{"formula": "reaction Rh(MeCp)(chd)* → Rh(MeCp)* + chd* on Rh(211)", "case": "chd: 1,3-cyclohexadiene", "xc": "rev-vdW-DF2", "remark": "DFT didn't follow the whole path", "Rh-C distance in the transition state (breaking bond) [Å]": 2.13, "magnitude of the transition state's imaginary frequency (rigid slab) [cm-1]": 95, "net Bader charge on the adsorbate in the transition state [e]": -0.06, "zero-point correction to the forward barrier [eV]": -0.02}